When a neutral Cu antisite on the Ir site in MgSc4Ir2Cu intermetallic in R-3m, no. 166 (supercell size: 32 atoms, reference: pure elements) is calculated with hybrid DFT (HSE06) (remark: doubtful: it includes the strain energy of another functional's geometry), the formation energy is 2.16 eV.
When a neutral Cu interstitial in Sr2ScO3Cl in P4/nmm (28-atom cell, from the pure elements) is calculated with DFT (PBEsol), the formation energy is 4.04 eV.
When the neutral Nb vacancy (next to 4 Nb and 4 W) in Nb5W intermetallic in Cmmm, no. 65 (24-atom simulation cell, W-rich chemical potentials) is calculated with DFT (r2SCAN), the formation energy is 3.78 eV.
When the neutral Sr vacancy (site 1 of 2) in strontium nickel germanide (Sr2NiGe) in R3m, no. 160 (supercell size: 28 atoms, reference: pure elements) is calculated with DFT (r2SCAN), the formation energy is 2.28 eV.
We ran DFT (LDA) on the neutral W vacancy in tantalum niobium tungsten sulfide (Ta2NbWS8) in P3m1, no. 156 (supercell size: 48 atoms, reference: pure elements) (remark: doubtful: it includes the strain energy of another functional's geometry) and found that its formation energy is 6.34 eV.
We ran WC on a neutral Al antisite on the Cu site in Heusler ScCu2Al (supercell size: 32 atoms, reference: pure elements) (remark: doubtful: it includes the strain energy of another functional's geometry) and found that its formation energy is 0.23 eV.
When a neutral Mg vacancy (site 2 of 5) in Mg12PdIn3 in P4/mmm (32-atom cell, from the pure elements) is calculated with DFT (PBEsol), the formation energy is 0.80 eV.
When the neutral In vacancy in MgLaZnIn2 intermetallic in I-4m2, no. 119 (supercell size: 25 atoms, reference: pure elements) is calculated with DFT (r2SCAN), the formation energy is 1.04 eV.
When the neutral Au vacancy (site 2 of 2) in VPt12Au3 intermetallic in P4/mmm, no. 123 (supercell size: 32 atoms, reference: pure elements) is calculated with DFT (r2SCAN), the formation energy is 0.48 eV.
We ran TM on the neutral P vacancy (site 3 of 3) in Al2B2P3Sb in R3m, no. 160 (supercell size: 32 atoms, reference: pure elements) (remark: doubtful: it includes the strain energy of another functional's geometry) and found that its formation energy is 2.43 eV.
We ran r2SCAN+D4 on the neutral Au vacancy in potassium gold selenide (K3AuSe2) in R-3c, no. 167 (supercell size: 24 atoms, reference: pure elements) (remark: doubtful: it includes the strain energy of another functional's geometry) and found that its formation energy is 1.75 eV.
We ran DFT (LDA) on the neutral Y vacancy in Y3IrRhPtZn3 in P3, no. 143 (supercell size: 27 atoms, reference: pure elements) (remark: doubtful: it includes the strain energy of another functional's geometry) and found that its formation energy is 4.89 eV.
When the neutral Pd vacancy in barium palladium aluminum boride (Ba2Pd6AlB) in C2/m, no. 12 (supercell size: 30 atoms, reference: pure elements) is calculated with r2SCAN+rVV10 (remark: doubtful: it includes the strain energy of another functional's geometry), the formation energy is 1.46 eV.
When the neutral O vacancy (next to 3 Ga and 2 Mg) in magnesium gallium aluminum oxide (MgGaAlO4) in C2/m, no. 12 (supercell size: 42 atoms, reference: pure elements) is calculated with DFT (r2SCAN), the formation energy is 5.42 eV.
We ran r2SCAN+D4 on the neutral Lu vacancy (next to 6 Se) in Lu4Se3S in Pm-3m, no. 221 (supercell size: 32 atoms, reference: pure elements) and found that its formation energy is -0.63 eV.
We ran rev-vdW-DF2 on the neutral Sb vacancy (next to 3 Al and 1 Ga) in Ga3AlAs3Sb in R3m, no. 160 (supercell size: 48 atoms, reference: pure elements) (remark: doubtful: it includes the strain energy of another functional's geometry) and found that its formation energy is 1.53 eV.
When a neutral Cu interstitial in CaCu2Zn2 intermetallic in I4/mmm, no. 139 (supercell size: 25 atoms, reference: pure elements) is calculated with BEEF-vdW (remark: doubtful: it includes the strain energy of another functional's geometry), the formation energy is 1.41 eV.
We ran DFT (PBEsol) on a neutral Ga vacancy (next to 3 P and 1 Sb) in InGa4P4Sb in Imm2 (30-atom cell, from the pure elements) and found that its formation energy is 1.45 eV.
We ran MACE-MPA-0+D3(BJ) (machine-learned potential) on a neutral Se antisite on the Te site (site 1 of 2) in Cd6SSe3Te2 in Pm, no. 6 (supercell size: 24 atoms, reference: pure elements) and found that its formation energy is -0.51 eV.
We ran PET-OMat-S (machine-learned potential) on a neutral S interstitial in cadmium zinc sulfide (CdZn5S6) in R3, no. 146 (supercell size: 24 atoms, reference: pure elements) and found that its formation energy is 1.66 eV.
We ran DFT (PBEsol) on a neutral Pt-on-Mg antisite in MgPt3 in I4/mmm (32-atom cell, Mg-rich) and found that its formation energy is 2.79 eV.
When the neutral Y vacancy (next to 2 As, 1 Ga and 3 Se) in Y6GaAs2Se3 in C2/m, no. 12 (supercell size: 36 atoms, reference: pure elements) is calculated with hybrid DFT (HSE06) (remark: doubtful: it includes the strain energy of another functional's geometry), the formation energy is 3.35 eV.
We ran DFT (r2SCAN) on a neutral Ag interstitial in zirconium palladium silicide (ZrPdSi) in Pnma, no. 62 (supercell size: 24 atoms, reference: pure elements) and found that its formation energy is 6.15 eV.
We ran DFT (r2SCAN) on the neutral Se vacancy (site 1 of 5) in a sheet of Hf2TaSSe5 (supercell size: 27 atoms, reference: pure elements) and found that its formation energy is 3.24 eV.
When the neutral Ga vacancy (next to 2 N) in Ga4Al4N5As3 in Cm, no. 8 (supercell size: 32 atoms, reference: pure elements) is calculated with DFT (PBEsol), the formation energy is 0.47 eV.
We ran MACE-MPA-0 (machine-learned potential) on a neutral C interstitial in Cr8Co intermetallic in I4/mmm, no. 139 (27-atom simulation cell, Co-rich chemical potentials) and found that its formation energy is 0.43 eV.
When a neutral Fe-on-Hf antisite (next to 7 Co and 1 Fe) in Hf3FeCo2 in P-3m1 (36-atom cell, from the pure elements) is calculated with BEEF-vdW (remark: doubtful: it includes the strain energy of another functional's geometry), the formation energy is 1.28 eV.
When a neutral C interstitial in copper bismuth oxide (Cu7BiO12) in Im-3, no. 204 (supercell size: 40 atoms, reference: pure elements) is calculated with hybrid DFT (HSE06) (remark: doubtful: it includes the strain energy of another functional's geometry), the formation energy is -3.07 eV.
When the neutral Cl vacancy in Cs2NbClI5 in I4mm, no. 107 (supercell size: 36 atoms, reference: pure elements) is calculated with DFT (r2SCAN), the formation energy is 2.86 eV.
When the neutral Al vacancy (6-fold site) in Ir2Cu3Al3 intermetallic in P3m1, no. 156 (supercell size: 32 atoms, reference: pure elements) is calculated with vdW-DF2 (remark: doubtful: it includes the strain energy of another functional's geometry), the formation energy is 0.70 eV.
When the neutral Al vacancy (5-fold site) in BaAuAl6 intermetallic in P4/mmm, no. 123 (supercell size: 32 atoms, reference: pure elements) is calculated with vdW-DF-cx (remark: doubtful: it includes the strain energy of another functional's geometry), the formation energy is 1.51 eV.
We ran DFT (PBEsol) on a neutral H interstitial in calcium nickel antimonide (CaNi4Sb2) in P42/mnm, no. 136 (supercell size: 28 atoms, reference: pure elements) and found that its formation energy is -0.31 eV.